DFT results

r2SCAN meta-GGA gives Fr2ThF6 (space group P-62m) a hole eff. mass (ab plane) of 20 m_e and a c-axis hole effective mass of 14 m_e.
r2SCAN+rVV10 gives tetragonal cadmium indium selenide (CdIn₂Se₄) (space group No. 121) a hole eff. mass (ab plane) of 0.59 m_e and a c-axis hole effective mass of 0.83 m_e.